{"formula": "Co5SiP2", "sg": "P1", "xc": "r2SCAN+rVV10", "average volume per atom [Å^3/atom]": 11}
{"formula": "triclinic RuCu2O3", "sg": "P1", "xc": "r2SCAN meta-GGA", "average volume per atom [Å^3/atom]": 12}
{"formula": "triclinic Sn2SiTe6", "sg": "P1", "xc": "r2SCAN+rVV10", "average volume per atom [Å^3/atom]": 32}
{"formula": "trigonal Sn2SrSb2As4", "sg": "P-3m1", "xc": "r2SCAN meta-GGA", "average volume per atom [Å^3/atom]": 27}
{"formula": "Li2Fe3O5", "sg": "C2/m", "xc": "r2SCAN+U", "average volume per atom [Å^3/atom]": 9}
{"formula": "hexagonal V4Al8BaO17", "sg": "P63/mmc", "xc": "r2SCAN+U", "average volume per atom [Å^3/atom]": 11}
{"formula": "monoclinic NbIn2O5", "sg": "P2/c", "xc": "r2SCAN meta-GGA", "average volume per atom [Å^3/atom]": 13}
{"formula": "Mn2C", "sg": "Pnnm", "xc": "r2SCAN+rVV10", "average volume per atom [Å^3/atom]": 10}
{"formula": "Zn2BeO3", "sg": "P63mc", "xc": "r2SCAN meta-GGA", "average volume per atom [Å^3/atom]": 10}
{"formula": "tetragonal Rh4O3", "sg": "P42/nmc", "xc": "r2SCAN meta-GGA", "average volume per atom [Å^3/atom]": 12}
{"formula": "monoclinic Ge2WO7", "sg": "C2", "xc": "r2SCAN+rVV10", "average volume per atom [Å^3/atom]": 13}
{"formula": "orthorhombic B4O3N2", "sg": "Fdd2", "xc": "r2SCAN meta-GGA", "average volume per atom [Å^3/atom]": 10}